| Formula | Symmetry | Case | Functional | Result | experimental value |
|---|---|---|---|---|---|
| Ca1 F6 Fe1 Rb2 | Immm, No. 71 | start: r²SCAN | spin-polarised G₀W₀@r²SCAN | energy separation from the CBM up to the lowest empty d state in one-shot GW on r2SCAN 1.01 eV | - |
| Na2 P1 Ru1 | P4/nmm, No. 129 | - | r²SCAN | ρ 3.32 g/cm³; crystal binding energy relative to isolated atoms 3.44 eV per atom; total density of states (TDOS) at E<sub>F</sub> 0.315 per eV per atom | - |
| Au3 Na2 Zn14 | R-3m, No. 166 | - | r²SCAN | V/N 16.4 Å³ per atom | - |
| Cs6 Pd1 Rb1 Te2 | P-1, No. 2 | - | PBE | ΔH<sub>f</sub> -0.58 eV per atom | - |
| F3 Mn1 | I4<sub>1</sub>/a, No. 88 | - | r²SCAN+U | ΔH<sub>f</sub> -2.75 eV per atom | F3 Mn1 (C2/c): formation enthalpy = -1071 kJ/mol (298.15 K) |
| F6 Fe1 Mn1 | C2/c, No. 15 | - | r²SCAN+U | V/N 17.3 Å³ per atom | - |
| ZnBe4O5 | I-4 | - | r²SCAN | magnetic moment per atom 0.00 μB per atom | - |
| Al1 H6 Y1 | R-3m, No. 166 | - | r²SCAN | ρ 3.00 g/cm³; decomposition energy ΔE<sub>d</sub> (compound minus competing phases) 36 meV/atom; crystal binding energy relative to isolated atoms 3.07 eV per atom | - |
| Cu1 Eu1 F1 S1 | P4/nmm, No. 129 | - | r²SCAN | ΔH<sub>f</sub> -2.26 eV per atom | - |
| Co1 Fe1 Ge1 V1 | F-43m, No. 216 | - | r²SCAN | ρ 8.49 g/cm³; decomposition energy ΔE<sub>d</sub> (compound minus competing phases) 112 meV/atom; crystal binding energy relative to isolated atoms 4.67 eV per atom; total density of states (TDOS) at E<sub>F</sub> 0.30 per eV per atom | - |
| vacancy-ordered double perovskite Cs<sub>2</sub>TeBr<sub>6</sub> | - | - | r²SCAN+rVV10 | magnetic moment per atom 0.00 μB per atom | - |
| Cr3 Cs1 Sb5 | Amm2, No. 38 | - | r²SCAN | maximum local magnetic moment 3.05 μB; J<sub>s</sub> 0.00 T; magnitude of the spin polarization at the Fermi level 0.0 %; energy gain of the FM state over the most stable alternative spin configuration -171 meV per magnetic atom | - |
| Al1 B2 F2 Li2 | R3m, No. 160 | - | PBE | magnetic moment per atom 0.00 μB per atom | - |
| Fe6 H2 In1 Zn1 | P4/mmm, No. 123 | - | r²SCAN | ρ 8.08 g/cm³; decomposition energy ΔE<sub>d</sub> (compound minus competing phases) 44 meV/atom; crystal binding energy relative to isolated atoms 3.62 eV per atom; total density of states (TDOS) at E<sub>F</sub> 0.33 per eV per atom | - |
| B12 Cl1 H12 K3 | R-3m, No. 166 | - | G₀W₀@r²SCAN | computed direct QP gap (G₀W₀+SOC) 8.14 eV; computed E<sub>g</sub>,dir − E<sub>g</sub> (G0W0+SOC) 0.10 eV | - |
| Al6 Co1 Y2 | Fm-3m, No. 225 | - | PBE | magnetic moment per atom 0.00 μB per atom | - |